When Ru(0001) with adsorbed cyclo-C(CH2CH3)CH2CH2CH2CH2CH is calculated with rev-vdW-DF2, the shortest H–Ru bond length between adsorbate and surface is 1.86 angstrom, the shortest C–Ru bond length between adsorbate and surface is 2.19 angstrom, the max. C-C bond length (adsorbate) is 1.54 angstrom and the carbon–hydrogen bond length in the adsorbate is 1.17 angstrom.